Simulation summary

LAK on r²SCAN geometries predicts that a Ga atom (bonded to 4 O; 3.56 Å from the defect) at interstitial H (charge -1; as H on metal; nearest metals Zn at 1.6 Å, Zn at 1.7 Å, Zn at 2.9 Å, Zn at 3.1 Å and In at 3.3 Å) in amorphous InGaZnO4 of low density (5.53 g/cm³) (remark: such values missed their lab check; a learned potential made the glass; usually not the lowest form at this charge) has a ⁷¹Ga NMR quadrupolar coupling parameter C_Q of 19.0 MHz.